DFT results

Ru2Al3 (I4/mmm), B trapped at a vacancy of Ru, B next to 4 Ru and 1 Al, one Al atom moved from its own site to a site of Ru
functional: r²SCAN
remark: not checked against measurements
interstitial B–vacancy binding energy without zero-point correction (positive = attractive): 1.32 eV
ZPE-corrected binding energy of interstitial boron to the vacancy (positive for attraction): 1.35 eV

orthorhombic MoN (Pnma), B bound to the Mo vacancy, B coordinated by 3 N
functional: PBEsol on rescaled r2SCAN geometries
remark: not checked against measurements
interstitial B–vacancy binding energy without zero-point correction (positive = attractive): 2.93 eV
energy released when the vacancy captures an interstitial B atom (positive if exothermic, with r²SCAN zero-point correction): 2.90 eV

orthorhombic Mo2C (Pbcn), B bound to the C vacancy, B coordinated by 6 Mo
functional: RPBE on rescaled r2SCAN geometries
remark: not checked against measurements
interstitial B–vacancy binding energy without zero-point correction (positive = attractive): 1.68 eV
energy released when the vacancy captures an interstitial B atom (positive if exothermic, with r²SCAN zero-point correction): 1.67 eV

TaSi2 (P6222), B trapped at a vacancy of Ta, B next to 4 Si
functional: r2SCAN+rVV10 on rescaled r2SCAN geometries
remark: not checked against measurements
interstitial B–vacancy binding energy without zero-point correction (positive = attractive): 0.68 eV
energy released when the vacancy captures an interstitial B atom (positive if exothermic, with r²SCAN zero-point correction): 0.68 eV